First-principles data

Formula, Space group, System, Functional, Remark, Result
orthorhombic Co5Fe6Mn, Cmmm, interstitial Cl, r2SCAN, -, change in cell volume induced by one extra chlorine atom 20.4 Å3; Cl-induced change in net cell magnetic moment (one atom added) 0.09 μ_B
monoclinic Ti8ON3, C2/m, interstitial Cl, r2SCAN, -, change in cell volume induced by one extra chlorine atom 12.2 Å3; Cl-induced change in net cell magnetic moment (one atom added) 0.00 μ_B
gadolinium gallium garnet (Gd3Ga5O12), -, interstitial Cl, r2SCAN, with one O atom pushed out of its site, change in cell volume induced by one extra chlorine atom 21.2 Å3
rhombohedral Mg2TeSe, R3m, interstitial Cl, r²SCAN+rVV10, -, change in cell volume induced by one extra chlorine atom 16.7 Å3; Cl-induced change in net cell magnetic moment (one atom added) 0.00 μ_B
orthorhombic nickel digermanide, Cmce, interstitial Cl, r2SCAN, -, change in cell volume induced by one extra chlorine atom 31.8 Å3; Cl-induced change in net cell magnetic moment (one atom added) 0.00 μ_B
AgSn2Sb3, Cc, interstitial Cl, r²SCAN+rVV10, -, change in cell volume induced by one extra chlorine atom 11.0 Å3; Cl-induced change in net cell magnetic moment (one atom added) 0.00 μ_B
tetragonal ZnHg3Se4, I-42m, interstitial Cl, r²SCAN+rVV10, -, change in cell volume induced by one extra chlorine atom 22.8 Å3; Cl-induced change in net cell magnetic moment (one atom added) 0.00 μ_B
monoclinic yttrium carbodiimide, C2/m, interstitial Cl, r2SCAN, -, change in cell volume induced by one extra chlorine atom 11.4 Å3; Cl-induced change in net cell magnetic moment (one atom added) 1 μ_B
orthorhombic Hf3BN2, Immm, interstitial Cl, r2SCAN, with one N atom pushed out of its site, change in cell volume induced by one extra chlorine atom 18.4 Å3
rhombohedral Th5Pr3As8, R-3m, interstitial Cl, r²SCAN+rVV10, 4f moments left out, change in cell volume induced by one extra chlorine atom 23.5 Å3; Cl-induced change in net cell magnetic moment (one atom added) 0.00 μ_B
orthorhombic Ni3Si2, Cmcm, interstitial Cl, r2SCAN, -, change in cell volume induced by one extra chlorine atom 21.5 Å3; Cl-induced change in net cell magnetic moment (one atom added) 0.00 μ_B
orthorhombic Ni5Mn, Cmmm, interstitial Cl, r2SCAN, -, change in cell volume induced by one extra chlorine atom 21.8 Å3; Cl-induced change in net cell magnetic moment (one atom added) 0.39 μ_B
orthorhombic Ti2GeSi3, C222_1, interstitial Cl, r2SCAN, -, change in cell volume induced by one extra chlorine atom 29.7 Å3; Cl-induced change in net cell magnetic moment (one atom added) 0.00 μ_B
Zr6O2N, Pnnm, interstitial Cl, r2SCAN, with one O atom pushed out of its site, change in cell volume induced by one extra chlorine atom 19.3 Å3
hexagonal magnesium boron nitride, P6_3/mmc, interstitial Cl, r2SCAN, -, change in cell volume induced by one extra chlorine atom 10.3 Å3; Cl-induced change in net cell magnetic moment (one atom added) 0.99 μ_B
hexagonal Ta3SiC2, P6_3/mmc, interstitial Cl, r2SCAN, -, change in cell volume induced by one extra chlorine atom 19.4 Å3; Cl-induced change in net cell magnetic moment (one atom added) 0.00 μ_B
tetragonal YSi3, I4/mmm, interstitial Cl, r2SCAN, -, change in cell volume induced by one extra chlorine atom 32.5 Å3; Cl-induced change in net cell magnetic moment (one atom added) 0.00 μ_B
Mn3CoSi4, R3, interstitial Cl, r2SCAN, with one Si atom pushed out of its site, change in cell volume induced by one extra chlorine atom 25.0 Å3
tetragonal Ni15Co4Ge, P4/mmm, interstitial Cl, r2SCAN, -, change in cell volume induced by one extra chlorine atom 21.1 Å3; Cl-induced change in net cell magnetic moment (one atom added) -1.29 μ_B
Sn5Te7, C2/m, interstitial Cl, r²SCAN+rVV10, -, change in cell volume induced by one extra chlorine atom 40.5 Å3; Cl-induced change in net cell magnetic moment (one atom added) 0.00 μ_B
tetragonal GeAsTe2, P4/mmm, interstitial Cl, r²SCAN+rVV10, -, change in cell volume induced by one extra chlorine atom 140.6 Å3; Cl-induced change in net cell magnetic moment (one atom added) 0.00 μ_B
In4As3P, Pmm2, interstitial Cl, r²SCAN+rVV10, -, change in cell volume induced by one extra chlorine atom 34.5 Å3; Cl-induced change in net cell magnetic moment (one atom added) 0.00 μ_B
hexagonal Rh7B3, P6_3mc, interstitial Cl, r2SCAN, -, change in cell volume induced by one extra chlorine atom 20.4 Å3; Cl-induced change in net cell magnetic moment (one atom added) 7.65 μ_B
scheelite-type YVO4, I41/a, interstitial Cl, r2SCAN, -, change in cell volume induced by one extra chlorine atom 17.8 Å3; Cl-induced change in net cell magnetic moment (one atom added) 1 μ_B
Zn4TeSe3, R3m, interstitial Cl, r²SCAN+rVV10, -, change in cell volume induced by one extra chlorine atom 25.5 Å3; Cl-induced change in net cell magnetic moment (one atom added) 1 μ_B
monoclinic Ni5Ge3, C2/c, interstitial Cl, r2SCAN, -, change in cell volume induced by one extra chlorine atom 26.8 Å3; Cl-induced change in net cell magnetic moment (one atom added) 0.00 μ_B